DFT results

r2SCAN meta-GGA run on Sr4Mg3Zn2 [C2/m] finished: ε′(633 nm) = -11, dielectric loss factor ε″ at 633 nm wavelength = 9.2